DFT results

With r²SCAN+rVV10, we obtain for ScY2LaAs4 [P2/m, #10] a lightness in the CIE L*a*b* color space of 67, a CIELAB a* (+ red, − green) of 0.00, a CIE b* of 1 and a CIE 1976 a,b chroma of 1.

Calculations on AlNi2Er2 [Immm, #71] with DFT-r2SCAN yield a lightness in the CIE L*a*b* color space of 79, a CIELAB a* (+ red, − green) of 0.00, a CIE b* of 2 and a CIE 1976 a,b chroma of 2.

Calculations on Ga3AuPd4Sr2 [P-4m2, #115] with DFT-r2SCAN yield a lightness in the CIE L*a*b* color space of 82, a CIELAB a* (+ red, − green) of 1, a CIE b* of 10 and a CIE 1976 a,b chroma of 10.

Calculations on InZnHf6 [P4/mmm, #123] with DFT-r2SCAN yield a lightness in the CIE L*a*b* color space of 82, a CIELAB a* (+ red, − green) of 0.00, a CIE b* of 6 and a CIE 1976 a,b chroma of 6.

Calculations on Au3NiLa4 [Pmm2, #25] with DFT-r2SCAN yield a lightness in the CIE L*a*b* color space of 79, a CIELAB a* (+ red, − green) of 2, a CIE b* of 7 and a CIE 1976 a,b chroma of 8.

Calculations on MgIr2Zn [C2/m] with DFT-r2SCAN yield a lightness in the CIE L*a*b* color space of 80, a CIELAB a* (+ red, − green) of 0.00, a CIE b* of -3 and a CIE 1976 a,b chroma of 3.

Calculations on Ra4AsBr4 [C2/m, #12] with r²SCAN+rVV10 yield a lightness in the CIE L*a*b* color space of 41, a CIELAB a* (+ red, − green) of -7, a CIE b* of -5 and a CIE 1976 a,b chroma of 9.

Calculations on In5AuPd6 [Immm, #71] with DFT-r2SCAN yield a lightness in the CIE L*a*b* color space of 72, a CIELAB a* (+ red, − green) of 17, a CIE b* of 6 and a CIE 1976 a,b chroma of 18.

With DFT-r2SCAN, we obtain for RuSc2Si2 [C2/m, #12] a lightness in the CIE L*a*b* color space of 73, a CIELAB a* (+ red, − green) of 2, a CIE b* of 0.00 and a CIE 1976 a,b chroma of 2.

Calculations on Pd6VZr [P4/mmm, #123] with DFT-r2SCAN yield a lightness in the CIE L*a*b* color space of 84, a CIELAB a* (+ red, − green) of -2, a CIE b* of -2 and a CIE 1976 a,b chroma of 3.

With DFT-r2SCAN, we obtain for Ga4Sc2Y [I4/mmm, #139] a lightness in the CIE L*a*b* color space of 75, a CIELAB a* (+ red, − green) of -5, a CIE b* of 1 and a CIE 1976 a,b chroma of 5.

With DFT-r2SCAN, we obtain for CoTiB [P-62m, #189] a lightness in the CIE L*a*b* color space of 78, a CIELAB a* (+ red, − green) of -1, a CIE b* of -1 and a CIE 1976 a,b chroma of 2.

With DFT-r2SCAN, we obtain for Rh3SrGe2 [Imma, #74] a lightness in the CIE L*a*b* color space of 80, a CIELAB a* (+ red, − green) of -3, a CIE b* of 10 and a CIE 1976 a,b chroma of 10.

With r²SCAN+rVV10, we obtain for Bi3Se4 [C2/m, #12] a lightness in the CIE L*a*b* color space of 76, a CIELAB a* (+ red, − green) of -2, a CIE b* of -3 and a CIE 1976 a,b chroma of 4.

With DFT-r2SCAN, we obtain for Cu2GeF6 [P42/mnm, #136] a lightness in the CIE L*a*b* color space of 33, a CIELAB a* (+ red, − green) of 0.00, a CIE b* of 2 and a CIE 1976 a,b chroma of 2.

Calculations on Zr2NiGa8 [P4/mmm] with DFT-r2SCAN yield a lightness in the CIE L*a*b* color space of 79, a CIELAB a* (+ red, − green) of 1, a CIE b* of 0.00 and a CIE 1976 a,b chroma of 1.

With DFT-r2SCAN, we obtain for LaCu2Ga [P63/mmc] a lightness in the CIE L*a*b* color space of 81, a CIELAB a* (+ red, − green) of -3, a CIE b* of 12 and a CIE 1976 a,b chroma of 12.

With DFT-r2SCAN, we obtain for InNi2Sr2 [Immm, #71] a lightness in the CIE L*a*b* color space of 79, a CIELAB a* (+ red, − green) of 2, a CIE b* of -1 and a CIE 1976 a,b chroma of 2.

With DFT-r2SCAN, we obtain for In5Ni2Zr [I4/mmm, #139] a lightness in the CIE L*a*b* color space of 78, a CIELAB a* (+ red, − green) of 1, a CIE b* of 0.00 and a CIE 1976 a,b chroma of 1.

Calculations on CoFeTi2 [P4/mmm, #123] with DFT-r2SCAN yield a lightness in the CIE L*a*b* color space of 77, a CIELAB a* (+ red, − green) of 2, a CIE b* of 1 and a CIE 1976 a,b chroma of 2.

Calculations on NiSr2B10 [Pbam, #55] with DFT-r2SCAN yield a lightness in the CIE L*a*b* color space of 73, a CIELAB a* (+ red, − green) of -2, a CIE b* of 7 and a CIE 1976 a,b chroma of 8.

With r²SCAN+U, we obtain for Al2MnAsO8 [Cmmm, #65] a lightness in the CIE L*a*b* color space of 45, a CIELAB a* (+ red, − green) of -2, a CIE b* of -9 and a CIE 1976 a,b chroma of 10.

Calculations on ZnY2Si2 [C2/m, #12] with DFT-r2SCAN yield a lightness in the CIE L*a*b* color space of 73, a CIELAB a* (+ red, − green) of -2, a CIE b* of 0.00 and a CIE 1976 a,b chroma of 2.

Calculations on Hg4TeSe2S [I-42m, #121] with r²SCAN+rVV10 yield a lightness in the CIE L*a*b* color space of 66, a CIELAB a* (+ red, − green) of -3, a CIE b* of 4 and a CIE 1976 a,b chroma of 5.